Simulation summary

We ran HSE06 on the point defect $\mathrm{Sn_{Ge}}$ (9-fold site) in Ta$_4$Pt$_5$Ge$_5$ (tantalum platinum germanide) [#1] (substituted fraction x = 1/10) (remark: doubtful: it includes the strain energy of another functional's geometry) and found that its ΔE$_{sub}$ is 0.14 eV.
When a (11-20) slab of VMo$_2$CrN$_4$ (vanadium molybdenum chromium nitride) [#187] (film thickness 4.1 Å) is calculated with r²SCAN, the surface energy per unit area is 2.76 J/m^2.
We ran rVV10 on the point defect $\mathrm{V_{Se}}$ (q = 0) in TiSnSe$_2$Te$_2$ [#10] (24-atom host supercell) and found that its DOS near E$_F$ (about ±0.4 eV) is 0.471 states/eV per atom.
When RbHg2InTe4 [I222] is calculated with r2SCAN+D3(BJ)+SOC (remark: doubtful), the hole effective mass m$_h$* harmonically averaged over directions is 0.780 m_0.
When Ni5Al3 [Pbam] is calculated with r²SCAN, the calculated E$_g$ is 0.00 eV.
When the point defect $\mathrm{P_{O}}$ (next to 1 Ti) in K$_2$Ti$_2$O$_5$ (potassium titanium oxide) [#12] (substituted fraction x = 1/20) is calculated with HSE06, the ΔE$_{sub}$ is 5.70 eV.
We ran rev-vdW-DF2 on the (100) surface of MgCdSSe [Pmn21] (10.4 Å film) and found that its electron affinity χ is 4.13 eV.
When the (001) surface of Mg2GaAl2 [P2/m] (20.7 Å film) is calculated with PET-OMAD-S (machine-learned potential) (remark: doubtful), the surface energy per unit area is 0.99 J/m^2.